W(NtBu)2(NMe2)2 adsorbed on hydroxylated monoclinic HfO2(-111), with 2.3 terminal OH and 2.3 bridging OH per nm², coverage 0.57 per nm², intact by r2SCAN+rVV10 (remark: not checked against measurements; at best metastable, as a reacted form is lower in r2SCAN+rVV10) => binding energy to the surface (negative if bound) -2.07 eV
reaction TiI4(g) + 3/2 [AlI3]2(g) + 13/2 H2(g) → Al3Ti(s) + 13 HI(g) by RPBE//rev-vdW-DF2 (remark: this method missed its lab check, putting depositions too far uphill) => ΔE_elec of reaction 11.79 eV, reaction free energy at 200 °C with each gas at 1 bar 8.56 eV, reaction free energy at 300 °C with each gas at 1 bar 7.97 eV, reaction free energy at 400 °C with each gas at 1 bar 7.40 eV
dangling bond on a silicon atom with two Si and one O nearest neighbors, in the vicinity of the interface of the Si(001)/SiO2/ZrO2 stack, 0.6 Å into the Si from interface 1, the upper (001) face of Si against SiO2, Fermi level at the VBM of Si, against H2 molecules by r²SCAN (remark: one site in one model; not checked against measurements) => defect formation energy from the H-passivated site, charge state +1 1.09 eV, defect formation energy from the H-passivated site, charge state 0 1.21 eV, defect formation energy from the H-passivated site, charge state -1 2.28 eV
gaseous AlH(NMe2), name: (dimethylamido)hydridoaluminium by PBE0-D3(BJ)//ωB97X-D3(BJ) (remark: not checked against measurements) => vertical ionization energy 7.61 eV, adiabatic IE 6.76 eV, vertical first electron affinity 0.59 eV, AEA 0.98 eV, vertical detachment energy of the anion 1.23 eV
bare Mo(110) versus 4H-SiC(0001), with one H on each top Si atom, initial uptake of MoOCl4 with no inhibitor, precursor partial pressure 10 Pa by transition-state theory on optB88-vdW//r2SCAN+rVV10 (no better than guessing on published processes) (remark: r2SCAN+rVV10 missed its lab check on sticking probabilities; first steps on ideal surfaces, not a film's selectivity; this approach missed its lab check on selectivity; uptake on Mo(110) may be too high) => log10 of the uptake rate on Mo(110) over that on H-terminated SiC (250 °C) 15.7
porous organosilicate glass (SiCOH) with two methyl groups to three Si (modelled as Si27C18O45H54), one CH4 molecule, at one cell's lowest site, centred 2.9 Å from the nearest atom of the undisturbed glass, closest contacts H to H 2.53 Å and H to H 2.56 Å, at rest by r2SCAN+rVV10 (remark: the glass is a bond-switching model) => harmonic wavenumber ν̃ of the 7th highest guest mode in a rigid glass matrix 1320 cm^-1, harmonic wavenumber ν̃ of the 8th highest guest mode in a rigid glass matrix 1310 cm^-1, harmonic wavenumber ν̃ of the 9th highest guest mode in a rigid glass matrix 1310 cm^-1, harmonic wavenumber ν̃ of the 10th highest guest mode in a rigid glass matrix 150 cm^-1, harmonic wavenumber ν̃ of the 11th highest guest mode in a rigid glass matrix 130 cm^-1, harmonic wavenumber ν̃ of the 12th highest guest mode in a rigid glass matrix 80 cm^-1
Al(001)/w-Al0.67Sc0.33N(0001)/Al(001) capacitor in short circuit, 8 cation planes thick, ordered alloy with zigzag chains of the rarer cation, fcc Al strained to fit the film, abrupt single-domain model, at the interface that the polarization points away from by r2SCAN+rVV10 (remark: not checked against measurements; an electrode reconstructed) => areal density of N(film)–Al(electrode) contacts 10.9 per nm², smallest interatomic separation between film-side N and electrode-side Al 1.88 angstrom, mean contact distance between the film's nitrogen and the electrode's aluminum atoms 1.93 angstrom, 2D density of Al_film–Al_electrode contact pairs 3.6 per nm², shortest interatomic distance between aluminum in the film and aluminum in the electrode 2.81 angstrom, mean interfacial contact distance d(Al–Al) between film and electrode 2.84 angstrom
Si(100)-(2×1):H (one H on each dimer atom) with 1.7 H per nm² replaced by Cl, removal of one surface atom as SiCl(g), 1.18 nm² surface cell by HSE06//r2SCAN+rVV10 (remark: not checked against measurements; an upper bound) => ΔE_rem (minimum over sites found, any ligands supplied by the surface) 6.11 eV
amorphous Ga-Zn-O with Ga:Zn = 1:1, Zn atom (bonded to 4 O; 3.05 Å from the defect) at an O vacancy holding two H (charge +2; as one H on metal and a hydroxyl; the missing O was bonded to 2 Ga and 1 Zn; nearest metals Ga at 1.7 Å, Ga at 2.1 Å, Zn at 2.2 Å, Zn at 3.3 Å and Zn at 3.5 Å) by r²SCAN (remark: such values missed their lab check; a learned potential made the glass) => ⁶⁷Zn C_Q 32.2 MHz, quadrupole asymmetry parameter η 0.87
amorphous Si3N4 film surface with NH2 and NH site densities of 4.3 and 4.3 nm⁻², respectively, reaction [CHO2]* + Ru(EtCp)2 → EtCp* + [CHO2]Ru(EtCp) (Ru(EtCp)2 = bis(ethylcyclopentadienyl)ruthenium) at a full inhibitor layer of HCOOH (bound by HCOOH + NH2* → CHO2* + NH3; 4.3 per nm²), less one molecule per cell,, 1.16 nm² supercell by ωB97M-V//r2SCAN+rVV10 (remark: not checked against measurements; a higher saddle may lie on the way; from a constrained structure, not a true saddle; its edge-sharing tetrahedra may be unusually reactive; one patch of a glass that a learned potential made; the slab has a lower form) => transition-state energy relative to the separated reactants 3.32 eV
gas-phase reaction Al(CH2CHCH2)Cl2 → AlHCl2 + CH2CCH2 by r2SCAN+rVV10//PBE0-D3(BJ) (remark: not checked against measurements) => reaction enthalpy ΔrH at T = 298 K 173.9 kJ/mol
elementary step TiBr* + H* ⟶ Ti* + HBr* on N/Ti-terminated TiN(100) by RPBE//rev-vdW-DF2 (remark: freeing the products takes more than this barrier; no saddle, and the path may rise further; a reactant or product has no intact minimum) => energy barrier of the proposed pathway from the isolated adsorbed reactants 2.15 eV
InGaZnO4 (space group P2/m), Al on Zn's site next to N on O's site, with its cations ordered, in its lowest form at each charge by DD-r2SCAN (remark: not checked against measurements) => relaxation volume in charge state 0 -3.9 Å³, dE_f/dε for biaxial strain in the (001) plane, tension positive, q = 0 78 meV/%, ∂E_form/∂ε for [100] uniaxial loading with free lateral relaxation, tensile strain positive, charge 0 28 meV/%
bare CoSi2(111), ending in a Si-Co-Si trilayer, C atom (bonded to 3 H and N; one of 8 alike) of intact adsorbed Hf(NMe2)4, coverage 0.91 per nm² by RPBE ΔSCF on r2SCAN+rVV10 geometries (remark: not checked against measurements) => C 1s CLS (reference: C bonded to 3 H and N in gaseous Hf(NMe2)4, adsorbate-free surface WF added) -0.43 eV
the (433) twin boundary in C11b WSi2 by PBEsol + Landauer transport (remark: the same calculation in r2SCAN missed its lab check on pure metals' clean boundaries; sensitive to the cell, as the crystal has few channels) => resistance–area product (RA) 14.8 fΩ m², mean electron reflectance 68.4 %, ballistic Landauer conductance per unit area 0.04628 ×10¹⁵ S/m²
Cu2HfIn (space group Fm-3m, no. 225) by r2SCAN + SOC + Boltzmann transport (remark: the same calculation in r2SCAN missed its lab check) => phonon-limited electron mean free path at 295 K, calculated as ρλ divided by the phonon-limited resistivity 9.60 nm, current-weighted electron mean free path at 295 K 9.80 nm